First-principles data

When Zr2Ga on BeTe(110) is calculated with DFT-r2SCAN, the areal energy density of the interface is 0.36 J m⁻².
When ZrB2 on top of O-terminated diamond(111) is calculated with DFT-r2SCAN, the areal energy density of the interface is -5.50 J m⁻².